Relaxed structures from a DFT study of these cases:
- C on O's site with added H near the interface of amorphous Al2O3 on bixbyite In2O3(001)
- C on O's site near the interface of amorphous Al2O3 on bixbyite In2O3(001)

They can include metastable forms and reference structures, such as a clean host or a free molecule. Learned potentials proposed many of the starting structures, and made any amorphous part.

A periodic cell (Al44CHIn48O137, charge +2, net moment 1 μB), relaxed in r2SCAN:
231
Lattice="10.1571 0 0 0 10.1571 0 0 0 26.5713" pbc="T T T"
O 6.518 4.079 0.062
O 1.966 4.518 0.283
O 3.885 9.479 0.329
In 2.68 7.783 0.943
In 0.212 9.836 1.044
In 7.882 2.718 1.087
In 0.085 4.982 1.062
In 7.604 7.767 1.128
In 5.297 0.584 1.227
In 2.713 2.79 1.231
In 5.35 5.448 1.241
O 9.322 1.259 2.059
O 1.208 6.453 2.123
O 6.318 9.114 2.118
O 4.219 4.04 2.205
O 4.014 6.806 2.327
O 9.082 8.673 2.446
O 1.728 9.187 2.392
O 3.681 1.349 2.53
O 8.752 4.148 2.456
O 6.8 6.35 2.505
O 6.52 1.762 2.594
O 1.389 3.645 2.678
In 7.839 0.141 3.293
In 2.669 5.26 3.291
In 0.498 7.783 3.627
In 5.533 7.775 3.648
In 4.941 2.694 3.738
In 9.991 2.685 3.652
In 2.682 0.171 3.967
In 7.814 5.244 4.031
O 4.029 8.75 4.745
O 8.764 1.282 4.843
O 1.371 1.721 4.815
O 6.466 3.697 4.804
O 9.131 6.827 4.779
O 6.815 9.212 4.836
O 3.682 4.164 4.884
O 1.756 6.378 4.866
O 9.233 4.05 5.235
O 6.347 6.461 5.218
O 1.276 9.127 5.191
O 4.124 1.357 5.261
In 0.182 0.516 6.187
In 2.712 2.73 6.188
In 7.807 2.714 6.189
In 5.248 4.921 6.2
In 0.188 5.606 6.185
In 2.702 7.803 6.184
In 7.786 7.8 6.175
In 5.258 9.989 6.175
O 6.372 1.38 7.163
O 1.3 4.078 7.18
O 4.139 6.468 7.176
O 9.224 9.138 7.154
O 6.833 4.147 7.53
O 8.775 6.39 7.533
O 3.677 9.226 7.539
O 1.75 1.304 7.569
O 9.144 1.749 7.615
O 1.381 6.852 7.638
O 6.45 8.772 7.606
O 4.053 3.69 7.651
In 7.796 0.182 8.354
In 2.725 5.281 8.382
In 0.534 2.724 8.71
In 5.614 2.728 8.718
In 4.907 7.818 8.711
In 10.001 7.819 8.723
In 7.817 5.262 9.041
In 2.722 0.197 9.078
O 9.17 3.689 9.838
O 6.466 6.854 9.824
O 6.848 1.291 9.923
O 4.079 1.759 9.897
O 1.758 4.173 9.938
O 1.378 8.79 9.924
O 8.767 9.244 9.909
O 3.683 6.413 9.95
O 6.415 4.076 10.275
O 9.243 6.463 10.299
O 4.142 9.187 10.32
O 1.301 1.399 10.355
In 7.835 2.72 11.219
In 2.74 2.766 11.24
In 0.2 4.929 11.235
In 5.296 5.629 11.212
In 7.795 7.8 11.227
In 5.284 0.554 11.264
In 2.759 7.857 11.283
In 0.152 10.021 11.269
O 4.183 4.097 12.149
O 1.334 6.474 12.273
O 6.329 9.134 12.256
O 9.23 1.377 12.376
O 6.486 1.832 12.634
O 8.804 4.132 12.571
O 6.869 6.312 12.59
O 9.139 8.762 12.599
O 1.436 3.703 12.715
O 4.126 6.938 12.701
O 3.698 1.415 12.75
O 1.708 9.221 12.79
In 7.737 0.135 13.408
In 2.782 5.33 13.365
In 4.976 2.829 13.776
In 10.028 2.82 13.8
In 0.467 7.741 13.755
In 5.765 7.66 13.866
In 7.884 5.2 14.129
In 2.641 0.363 14.152
H 3.496 8 14.461
O 9.075 6.761 14.7
O 3.918 4.374 14.801
O 7.145 8.892 14.896
O 1.061 1.464 15.007
O 6.631 3.597 15.078
O 5.695 1.177 15.185
O 8.553 1.264 15.179
O 2.072 6.326 15.24
C 3.686 8.785 15.205
O 9.31 4.056 15.339
O 6.234 6.25 15.399
O 9.981 9.018 15.563
Al 8.446 8.05 15.701
Al 7.098 2.02 15.782
Al 9.993 0.55 15.928
Al 4.666 0.153 16.175
O 3.312 1.26 16.317
O 1.612 3.845 16.345
Al 6.002 4.778 16.289
Al 3.073 4.881 16.283
O 3.111 8.535 16.376
Al 0.051 4.713 16.689
Al 1.887 2.126 16.815
Al 1.832 7.198 16.847
O 4.623 4.046 17.122
O 0.222 6.386 17.246
O 7.479 4.91 17.368
O 8.228 7.863 17.44
O 0.495 1.114 17.483
O 7.202 2.053 17.54
O 5.582 9.767 17.569
O 2.897 6.006 17.695
O 1.279 8.454 18.076
O 9.732 3.874 18.276
Al 7.705 6.399 18.306
Al 7.952 3.472 18.391
O 2.38 2.796 18.48
Al 9.8 7.875 18.495
Al 4.121 3.182 18.566
Al 6.431 0.8 18.739
Al 5.602 8.355 18.781
O 6.162 6.658 19.06
O 3.942 8.019 19.083
Al 0.587 0.669 19.245
O 4.89 1.728 19.312
Al 1.019 3.58 19.387
Al 2.395 8.707 19.442
Al 3.219 6.168 19.481
O 9.553 9.485 19.516
O 8.912 6.731 19.591
O 6.83 3.895 19.658
O 4.238 4.544 19.669
O 6.633 9.408 19.717
O 2.281 0.268 19.764
O 7.634 1.421 20
O 0.207 2.174 20.156
O 1.832 4.87 20.259
O 1.923 7.28 20.337
Al 5.883 5.333 20.484
Al 8.14 9.818 20.69
Al 3.869 0.99 20.766
Al 6.473 2.579 20.917
O 4.307 6.338 21.121
Al 3.683 4.176 21.434
Al 8.545 6.733 21.351
O 3.058 2.454 21.496
Al 9.264 2.266 21.611
O 5.496 1.239 21.707
O 7.199 5.697 21.657
Al 1.603 6.127 21.718
O 3.672 9.497 21.736
O 5.426 3.949 21.76
O 7.872 8.35 21.808
O 9.138 0.523 21.998
O 7.755 2.984 22.061
O 10.01 6.064 22.094
Al 3.978 7.727 22.197
O 0.15 3.37 22.535
O 2.506 4.665 22.677
Al 1.825 2.837 22.841
O 1.462 0.964 22.932
O 2.402 7.327 22.874
Al 6.883 4.256 23.06
Al 2.903 10.148 23.199
Al 10.138 0.062 23.395
Al 6.918 8.298 23.364
Al 5.704 1.194 23.461
Al 9.936 4.906 23.482
O 5.192 7.772 23.486
O 0.099 8.556 23.934
O 6.888 10.038 23.961
O 4.082 0.929 24.095
O 6.135 2.749 24.12
O 6.09 5.425 24.133
O 8.375 4.655 24.158
O 7.932 7.358 24.426
O 1.674 3.148 24.608
O 0.86 5.844 24.583
Al 1.745 7.706 24.559
O 2.485 9.351 24.655
O 9.487 1.062 24.763
Al 4.813 6.377 24.893
Al 2.338 4.872 25.181
O 4.114 4.597 25.314
Al 7.447 5.771 25.279
Al 7.915 0.37 25.362
Al 9.425 7.772 25.386
O 3.124 6.816 25.458
Al 0.475 2.245 25.574
Al 5.278 3.28 25.564
Al 3.23 0.48 25.743
O 6.008 6.753 26.276
O 0.864 8.073 26.31
O 8.594 9.159 26.285
O 4.229 2.017 26.413
O 1.598 1.169 26.52
O 6.934 1.216 26.484
O 9.598 3.25 26.525
O 8.781 6.342 26.531

A periodic cell (Al44CHIn48O137, charge -1), relaxed in r2SCAN:
231
Lattice="10.1571 0 0 0 10.1571 0 0 0 26.5713" pbc="T T T"
O 6.561 4.022 0.13
O 1.954 4.534 0.184
O 3.867 9.423 0.326
In 2.645 7.723 0.901
In 0.09 4.948 1.007
In 7.879 2.676 1.136
In 7.579 7.718 1.125
In 0.202 9.796 1.06
In 5.264 0.544 1.243
In 2.707 2.806 1.167
In 5.279 5.4 1.157
O 9.308 1.214 2.096
O 1.178 6.411 2.118
O 6.297 9.075 2.121
O 4.193 4.011 2.219
O 3.978 6.768 2.288
O 1.711 9.131 2.4
O 3.643 1.327 2.522
O 8.76 4.129 2.469
O 6.745 6.296 2.486
O 9.056 8.628 2.458
O 6.492 1.714 2.627
O 1.375 3.612 2.635
In 7.817 0.1 3.312
In 2.643 5.225 3.285
In 0.475 7.739 3.63
In 5.497 7.726 3.631
In 4.902 2.663 3.742
In 9.981 2.667 3.658
In 2.653 0.139 3.96
In 7.777 5.211 4.022
O 3.997 8.706 4.727
O 1.345 1.694 4.812
O 6.434 3.664 4.811
O 9.095 6.793 4.78
O 6.779 9.171 4.834
O 8.738 1.258 4.855
O 3.646 4.129 4.891
O 1.726 6.34 4.858
O 9.201 4.019 5.24
O 6.311 6.425 5.212
O 1.244 9.099 5.191
O 4.091 1.32 5.259
In 0.151 0.488 6.205
In 2.683 2.695 6.207
In 7.774 2.686 6.211
In 5.217 4.887 6.22
In 0.15 5.573 6.199
In 2.669 7.768 6.192
In 7.748 7.767 6.186
In 5.228 9.954 6.182
O 9.176 9.113 7.149
O 6.333 1.354 7.17
O 1.264 4.039 7.186
O 4.099 6.434 7.173
O 6.8 4.119 7.544
O 8.727 6.352 7.53
O 3.643 9.201 7.515
O 1.717 1.277 7.561
O 9.115 1.724 7.628
O 1.334 6.806 7.62
O 6.412 8.745 7.603
O 4.026 3.656 7.656
In 7.75 0.164 8.39
In 2.682 5.239 8.411
In 4.868 7.793 8.73
In 9.948 7.783 8.733
In 0.498 2.701 8.752
In 5.581 2.706 8.768
In 2.692 0.174 9.083
In 7.772 5.242 9.08
O 6.423 6.827 9.813
O 1.336 8.766 9.828
O 6.804 1.29 9.944
O 4.024 1.747 9.915
O 9.115 3.659 9.863
O 3.642 6.382 9.934
O 8.727 9.214 9.908
O 1.714 4.135 9.963
O 1.266 1.373 10.331
O 6.374 4.064 10.3
O 9.196 6.433 10.302
O 4.104 9.164 10.287
In 5.204 0.551 11.323
In 2.684 2.706 11.332
In 7.794 2.719 11.302
In 0.131 4.881 11.296
In 5.257 5.617 11.267
In 2.681 7.822 11.251
In 7.741 7.793 11.265
In 0.135 10.003 11.277
O 4.144 4.061 12.175
O 6.291 9.143 12.208
O 1.236 6.445 12.287
O 9.22 1.388 12.374
O 6.807 6.374 12.583
O 4.032 6.894 12.65
O 9.123 8.768 12.598
O 1.709 9.201 12.577
O 6.434 1.817 12.668
O 1.347 3.667 12.727
O 8.753 4.129 12.653
O 3.639 1.351 12.807
In 7.726 0.133 13.398
In 2.707 5.313 13.368
In 0.429 7.734 13.81
In 4.917 2.8 13.876
In 5.527 7.747 13.899
In 10.025 2.768 13.971
In 2.637 0.034 14.186
In 7.863 5.319 14.171
O 3.679 4.253 14.818
O 8.907 7.024 14.802
O 7.001 8.985 14.835
O 6.677 3.581 15.099
O 8.705 1.224 15.172
O 1.255 1.573 15.184
O 6.068 6.127 15.2
O 2.025 6.44 15.194
O 5.666 1.282 15.28
O 1.02 9.119 15.28
O 9.35 4.218 15.363
C 3.809 8.967 15.566
H 4.87 8.735 15.749
Al 7.197 1.993 15.798
Al 8.069 8.136 15.926
Al 0.016 0.287 16.088
Al 6.015 4.783 16.299
Al 3.037 5.055 16.294
Al 4.582 0.456 16.412
Al 2.374 7.813 16.366
O 1.543 4.103 16.57
Al 10.084 4.902 16.813
Al 1.849 2.315 16.883
O 9.149 9.184 16.893
O 3.546 1.768 16.96
O 4.588 4.226 17.131
O 7.065 7.664 17.276
O 7.45 4.862 17.377
O 9.604 6.53 17.365
O 3.112 6.383 17.494
O 0.607 1.177 17.56
O 7.326 2.07 17.562
O 5.639 9.994 17.637
O 1.492 8.511 17.839
Al 7.814 6.396 18.254
Al 9.886 8.181 18.284
Al 4.043 3.105 18.431
Al 7.968 3.5 18.428
O 9.716 4.014 18.444
Al 5.945 8.336 18.532
O 2.263 2.935 18.656
Al 6.558 0.844 18.77
O 4.225 8.165 18.996
O 6.226 6.534 19.222
Al 2.589 8.755 19.215
Al 0.765 0.804 19.3
Al 3.71 6.375 19.262
O 5.014 1.851 19.427
Al 0.983 3.676 19.575
O 4.17 4.565 19.617
O 8.849 7.141 19.561
O 6.904 9.395 19.585
O 9.815 9.581 19.6
O 2.456 0.283 19.719
O 6.901 3.892 19.725
O 7.71 1.448 20.076
O 2.127 7.276 20.054
O 0.233 2.212 20.266
Al 5.943 5.296 20.503
O 1.787 4.784 20.694
Al 8.277 9.845 20.656
Al 3.934 1.027 20.761
Al 6.451 2.57 20.913
O 4.375 6.36 21.11
Al 8.461 6.857 21.267
Al 3.619 4.24 21.445
Al 1.495 6.389 21.43
O 3.071 2.436 21.521
Al 9.264 2.282 21.671
O 5.42 3.96 21.747
O 7.243 5.708 21.711
O 5.531 1.213 21.756
O 7.845 8.434 21.85
O 3.724 9.491 21.755
O 9.968 6.198 21.986
O 9.156 0.538 22.06
O 7.743 2.981 22.111
Al 4.009 7.726 22.157
O 0.201 3.394 22.606
O 2.361 7.317 22.72
Al 1.906 2.815 22.918
O 1.479 0.936 22.957
Al 6.883 4.28 23.033
O 2.848 4.447 23.091
Al 2.931 10.138 23.182
Al 0.003 0.046 23.412
Al 9.934 4.989 23.367
Al 6.905 8.329 23.369
Al 5.705 1.198 23.491
O 5.189 7.758 23.498
O 0.105 8.53 23.932
O 6.862 10.035 24.023
O 4.085 0.899 24.131
O 8.403 4.708 24.125
O 6.135 2.743 24.164
O 6.083 5.398 24.159
O 7.921 7.39 24.439
O 0.885 5.84 24.49
Al 1.743 7.633 24.46
O 2.496 9.286 24.613
O 1.708 2.998 24.7
O 9.482 1.009 24.8
Al 4.84 6.394 24.891
Al 2.426 4.773 25.009
Al 7.474 5.79 25.242
O 3.137 6.786 25.339
Al 7.908 0.341 25.395
Al 9.436 7.764 25.385
Al 0.46 2.181 25.604
Al 5.326 3.242 25.628
O 4.212 4.62 25.598
Al 3.21 0.42 25.733
O 6.04 6.764 26.277
O 0.868 8.04 26.305
O 8.602 9.132 26.315
O 4.234 1.968 26.434
O 6.931 1.173 26.532
O 8.794 6.322 26.515
O 1.581 1.088 26.557
O 9.586 3.18 26.56

A periodic cell (Al44CHIn48O137, charge -1), relaxed in r2SCAN:
231
Lattice="10.1571 0 0 0 10.1571 0 0 0 26.5713" pbc="T T T"
O 1.584 1.055 -0.001
O 6.578 3.99 0.14
O 1.978 4.521 0.191
O 3.876 9.399 0.333
In 2.651 7.705 0.91
In 0.105 4.925 1.009
In 7.892 2.652 1.144
In 7.587 7.693 1.127
In 0.208 9.776 1.072
In 2.716 2.787 1.174
In 5.287 5.374 1.15
In 5.27 0.522 1.252
O 9.311 1.196 2.104
O 1.179 6.394 2.122
O 6.304 9.053 2.121
O 4.199 3.993 2.224
O 3.985 6.746 2.285
O 1.715 9.11 2.408
O 3.645 1.307 2.526
O 8.764 4.116 2.473
O 6.746 6.278 2.485
O 9.058 8.61 2.459
O 6.493 1.696 2.63
O 1.375 3.595 2.635
In 7.818 0.083 3.321
In 2.644 5.21 3.29
In 0.472 7.72 3.638
In 5.492 7.713 3.633
In 4.902 2.648 3.749
In 9.977 2.659 3.669
In 2.645 0.129 3.969
In 7.771 5.198 4.026
O 3.987 8.694 4.732
O 1.337 1.683 4.818
O 6.426 3.655 4.818
O 9.085 6.785 4.785
O 6.767 9.162 4.837
O 8.727 1.252 4.862
O 3.641 4.118 4.895
O 1.719 6.329 4.862
O 9.189 4.012 5.248
O 6.3 6.414 5.212
O 1.23 9.091 5.197
O 4.08 1.311 5.263
In 0.137 0.48 6.216
In 2.671 2.689 6.215
In 7.758 2.683 6.225
In 5.203 4.881 6.229
In 0.133 5.57 6.21
In 2.651 7.764 6.202
In 7.733 7.76 6.192
In 5.212 9.947 6.188
O 6.308 1.355 7.184
O 1.252 4.037 7.185
O 4.084 6.432 7.181
O 9.152 9.11 7.157
O 8.701 6.348 7.539
O 3.621 9.203 7.523
O 1.699 1.278 7.564
O 9.093 1.716 7.635
O 6.778 4.118 7.557
O 1.31 6.802 7.625
O 6.39 8.739 7.603
O 4.005 3.654 7.665
In 7.716 0.167 8.397
In 2.667 5.245 8.419
In 0.472 2.712 8.748
In 4.84 7.8 8.737
In 9.916 7.782 8.745
In 5.553 2.71 8.792
In 2.671 0.181 9.096
In 7.733 5.258 9.1
O 9.083 3.67 9.848
O 6.386 6.856 9.84
O 1.31 8.776 9.806
O 4 1.748 9.939
O 3.621 6.393 9.95
O 8.675 9.218 9.916
O 6.765 1.283 9.97
O 1.685 4.153 9.961
O 1.228 1.393 10.326
O 6.329 4.087 10.315
O 9.148 6.459 10.318
O 4.106 9.177 10.302
In 0.075 10.023 11.249
In 2.657 2.723 11.324
In 7.758 2.725 11.296
In 0.096 4.91 11.281
In 5.237 5.664 11.326
In 2.673 7.84 11.257
In 7.645 7.83 11.303
In 5.166 0.554 11.392
O 4.113 4.088 12.186
O 1.203 6.47 12.297
O 9.185 1.394 12.389
O 6.222 9.177 12.395
O 1.669 9.241 12.491
O 8.705 4.144 12.603
O 6.777 6.4 12.617
O 9.021 8.792 12.588
O 6.415 1.846 12.699
O 1.344 3.713 12.713
O 3.997 6.921 12.704
O 3.586 1.408 12.832
In 2.685 5.34 13.354
In 7.713 0.147 13.491
In 0.38 7.85 13.732
In 9.989 2.811 13.913
In 4.906 2.863 13.85
In 7.834 5.388 14.126
In 2.445 0.115 14.184
In 5.3 7.937 14.209
O 3.795 4.444 14.822
O 8.999 7.002 14.896
O 0.594 9.479 14.956
O 6.705 3.691 15.109
O 7.057 9.076 15.11
O 8.626 1.373 15.192
O 1.205 1.767 15.22
O 9.533 4.443 15.151
O 1.69 6.601 15.234
O 5.606 1.395 15.303
O 6.13 6.248 15.326
C 3.737 9.013 15.42
Al 7.134 2.112 15.821
Al 0.441 5.514 16.028
Al 8.17 8.082 16.032
Al 10.025 0.445 16.09
Al 4.487 0.422 16.289
Al 3.298 4.885 16.441
Al 6.133 4.872 16.395
Al 2.572 7.773 16.411
O 1.66 4.219 16.501
H 6.446 9.665 16.519
Al 1.788 2.397 16.875
O 3.478 1.714 16.996
O 9.179 9.233 16.969
O 4.733 4.09 17.187
O 10.002 6.567 17.336
O 5.876 9.913 17.327
O 7.577 4.77 17.402
O 3.323 6.379 17.395
O 7.413 7.407 17.471
O 0.528 1.275 17.578
O 7.349 2.033 17.58
O 1.618 8.574 17.766
Al 8.541 6.038 18.193
Al 10.005 8.268 18.283
Al 4.027 3 18.486
Al 7.983 3.435 18.522
O 2.193 3.018 18.627
Al 6.128 8.041 18.579
Al 6.589 0.781 18.733
O 9.505 4.302 18.922
O 4.335 8.285 18.909
O 5.842 6.367 19.148
Al 3.955 6.393 19.248
Al 2.684 8.78 19.184
Al 0.801 0.85 19.299
O 4.982 1.638 19.343
O 6.939 9.324 19.498
Al 0.927 3.768 19.631
O 9.005 7.104 19.561
O 9.881 9.592 19.608
O 2.471 0.291 19.72
O 6.765 3.752 19.694
O 4.149 4.458 19.656
O 2.231 7.284 19.997
O 7.702 1.375 20.063
O 0.257 2.221 20.28
Al 5.921 5.167 20.483
Al 8.31 9.82 20.632
Al 3.946 0.969 20.774
O 1.817 4.784 20.77
Al 6.49 2.5 20.953
O 4.35 6.279 21.177
Al 8.518 6.817 21.245
Al 1.533 6.423 21.378
O 3.104 2.399 21.531
Al 3.619 4.236 21.469
O 7.269 5.668 21.595
Al 9.335 2.269 21.71
O 5.552 1.168 21.758
O 5.444 3.905 21.788
O 7.857 8.399 21.802
O 3.741 9.457 21.753
O 10.013 6.201 21.991
O 9.177 0.515 22.054
O 7.793 2.956 22.097
Al 4.02 7.687 22.174
O 0.251 3.373 22.643
O 2.359 7.322 22.711
Al 1.958 2.78 22.949
O 1.497 0.905 22.962
Al 6.905 4.248 23.024
O 2.904 4.391 23.145
Al 2.943 10.099 23.186
Al 6.93 8.313 23.347
Al 0.018 0.021 23.415
Al 9.983 4.984 23.36
Al 5.716 1.169 23.5
O 5.216 7.745 23.494
O 0.12 8.509 23.936
O 6.888 10.014 24.011
O 4.098 0.87 24.13
O 8.429 4.708 24.086
O 6.112 5.387 24.132
O 6.166 2.711 24.17
O 7.946 7.38 24.418
O 0.917 5.817 24.499
Al 1.758 7.603 24.464
O 2.512 9.257 24.622
O 1.744 2.952 24.731
O 9.494 0.989 24.797
Al 4.868 6.366 24.889
Al 2.462 4.746 25.018
Al 7.501 5.783 25.218
O 3.164 6.756 25.323
Al 7.92 0.32 25.395
Al 9.452 7.75 25.388
Al 0.473 2.153 25.613
Al 5.352 3.206 25.639
O 4.254 4.6 25.617
Al 3.216 0.396 25.741
O 6.068 6.737 26.266
O 0.884 8.015 26.306
O 8.613 9.112 26.316
O 4.242 1.941 26.435
O 6.938 1.15 26.529
O 8.809 6.304 26.502
O 9.598 3.16 26.56

A periodic cell (Al44CHIn48O137, charge -1), relaxed in r2SCAN:
231
Lattice="10.1571 0 0 0 10.1571 0 0 0 26.5713" pbc="T T T"
O 6.577 4.005 0.138
O 1.975 4.527 0.182
O 3.88 9.412 0.324
In 2.656 7.714 0.895
In 0.105 4.937 0.999
In 7.896 2.663 1.134
In 5.285 5.387 1.147
In 7.59 7.707 1.12
In 0.213 9.786 1.058
In 5.276 0.533 1.24
In 2.718 2.795 1.163
O 9.317 1.203 2.096
O 1.184 6.401 2.114
O 6.306 9.064 2.115
O 4.201 4.002 2.218
O 3.985 6.757 2.282
O 1.719 9.118 2.399
O 3.65 1.315 2.518
O 8.769 4.122 2.466
O 6.75 6.288 2.479
O 9.062 8.62 2.454
O 6.499 1.705 2.623
O 1.382 3.6 2.631
In 7.823 0.091 3.308
In 2.647 5.215 3.279
In 0.477 7.727 3.624
In 5.496 7.718 3.622
In 4.906 2.654 3.737
In 9.983 2.662 3.656
In 2.651 0.132 3.955
In 7.775 5.202 4.015
O 3.994 8.697 4.725
O 1.342 1.685 4.808
O 6.431 3.658 4.809
O 9.091 6.787 4.775
O 6.774 9.167 4.828
O 8.733 1.254 4.854
O 3.645 4.121 4.888
O 1.723 6.331 4.854
O 9.195 4.013 5.239
O 6.304 6.417 5.206
O 1.238 9.092 5.188
O 4.087 1.313 5.254
In 0.143 0.48 6.201
In 2.677 2.689 6.2
In 7.765 2.683 6.21
In 5.209 4.881 6.217
In 0.14 5.57 6.196
In 2.657 7.763 6.189
In 7.74 7.762 6.177
In 5.219 9.947 6.174
O 9.162 9.109 7.145
O 6.317 1.353 7.172
O 1.257 4.036 7.175
O 4.088 6.428 7.171
O 6.783 4.115 7.545
O 8.709 6.348 7.527
O 3.631 9.198 7.515
O 1.708 1.274 7.553
O 9.101 1.715 7.624
O 1.317 6.801 7.617
O 6.397 8.739 7.591
O 4.011 3.649 7.657
In 7.727 0.163 8.381
In 2.671 5.238 8.405
In 0.482 2.707 8.732
In 4.85 7.793 8.72
In 9.922 7.779 8.731
In 5.559 2.699 8.774
In 2.683 0.173 9.08
In 7.739 5.258 9.08
O 9.091 3.67 9.828
O 6.393 6.848 9.821
O 1.32 8.768 9.8
O 4.011 1.732 9.929
O 3.625 6.383 9.937
O 8.684 9.214 9.901
O 6.775 1.272 9.958
O 1.695 4.142 9.954
O 1.243 1.382 10.308
O 6.336 4.078 10.294
O 9.156 6.455 10.31
O 4.114 9.159 10.297
In 2.672 7.827 11.244
In 0.098 10.018 11.234
In 2.665 2.7 11.315
In 7.767 2.726 11.269
In 0.099 4.897 11.266
In 5.23 5.637 11.294
In 7.656 7.825 11.288
In 5.175 0.535 11.378
O 4.123 4.055 12.181
O 1.208 6.45 12.297
O 9.217 1.416 12.363
O 6.237 9.171 12.408
O 1.685 9.228 12.499
O 8.709 4.139 12.59
O 6.751 6.405 12.58
O 9.04 8.81 12.56
O 6.425 1.837 12.669
O 1.333 3.684 12.695
O 3.971 6.875 12.685
O 3.593 1.377 12.83
In 2.67 5.287 13.33
In 7.756 0.186 13.416
In 0.399 7.839 13.72
In 4.905 2.8 13.857
In 9.996 2.814 13.94
In 7.814 5.372 14.081
In 2.46 0.096 14.214
In 5.267 7.852 14.15
O 3.72 4.363 14.811
O 8.947 7.019 14.751
O 0.6 9.449 14.98
O 6.685 3.613 15.071
O 7.206 9.015 15.056
O 8.641 1.331 15.184
O 1.214 1.755 15.228
O 9.467 4.43 15.175
O 6.073 6.154 15.216
O 5.675 1.27 15.278
O 1.607 6.568 15.346
C 3.776 8.969 15.42
H 6.698 9.521 15.715
Al 7.153 2.064 15.828
Al 10.047 0.418 16.131
Al 8.371 8 16.105
Al 0.3 5.493 16.156
Al 4.531 0.38 16.346
Al 6.093 4.8 16.302
Al 3.229 4.862 16.416
Al 2.567 7.749 16.411
O 1.59 4.22 16.552
O 3.505 1.722 16.946
Al 1.802 2.386 16.899
O 9.199 9.253 17.045
O 4.706 4.088 17.135
O 9.574 6.683 17.245
O 7.112 7.635 17.292
O 7.492 4.848 17.376
O 3.377 6.347 17.381
O 5.72 9.989 17.528
O 0.573 1.255 17.598
O 7.357 2.097 17.578
O 1.599 8.511 17.732
Al 7.894 6.351 18.232
Al 10.008 8.213 18.405
Al 4.071 3.007 18.455
Al 8.06 3.526 18.465
Al 5.974 8.387 18.457
O 2.277 3.015 18.631
Al 6.593 0.851 18.744
O 9.66 4.126 18.785
O 4.229 8.162 18.966
Al 4.202 6.309 19.095
O 6.095 6.437 19.133
Al 2.582 8.743 19.223
Al 0.803 0.837 19.327
O 5.03 1.764 19.406
O 8.829 7.131 19.546
Al 0.992 3.738 19.623
O 4.257 4.5 19.593
O 6.901 9.39 19.566
O 9.847 9.619 19.634
O 2.505 0.298 19.676
O 6.891 3.834 19.714
O 7.731 1.421 20.078
O 1.658 7.568 20.081
O 0.35 2.201 20.341
Al 6 5.194 20.514
O 1.872 4.856 20.711
Al 8.293 9.856 20.656
Al 3.949 1.009 20.763
Al 6.495 2.536 20.928
O 4.323 6.368 21.03
Al 8.493 6.853 21.267
Al 3.614 4.28 21.43
Al 1.467 6.466 21.384
O 3.101 2.443 21.502
Al 9.322 2.291 21.683
O 7.251 5.719 21.678
O 3.742 9.476 21.74
O 5.552 1.203 21.761
O 5.44 3.952 21.767
O 7.862 8.433 21.832
O 9.97 6.187 22.002
O 9.162 0.546 22.075
O 7.784 2.982 22.108
Al 4.028 7.708 22.14
O 0.246 3.399 22.629
O 2.394 7.293 22.71
Al 1.954 2.805 22.924
O 1.506 0.924 22.955
Al 6.903 4.251 23.051
O 2.91 4.416 23.123
Al 2.948 10.113 23.176
Al 0.025 0.037 23.405
Al 9.963 4.988 23.37
Al 6.927 8.322 23.355
Al 5.719 1.184 23.495
O 5.215 7.734 23.469
O 0.13 8.519 23.925
O 6.875 10.022 24.022
O 4.099 0.883 24.125
O 8.424 4.702 24.12
O 6.16 2.729 24.168
O 6.106 5.387 24.154
O 7.945 7.385 24.425
Al 1.768 7.611 24.446
O 0.913 5.832 24.495
O 2.519 9.265 24.609
O 1.742 2.974 24.711
O 9.503 0.994 24.801
Al 4.861 6.379 24.887
Al 2.457 4.754 25.005
Al 7.497 5.792 25.232
O 3.163 6.776 25.335
Al 7.926 0.33 25.39
Al 9.459 7.759 25.379
Al 0.479 2.167 25.601
Al 5.348 3.226 25.635
O 4.243 4.613 25.617
Al 3.221 0.406 25.729
O 6.062 6.756 26.268
O 0.883 8.034 26.305
O 8.616 9.12 26.311
O 4.248 1.954 26.429
O 6.946 1.162 26.527
O 8.812 6.316 26.507
O 1.594 1.071 26.559
O 9.605 3.167 26.557
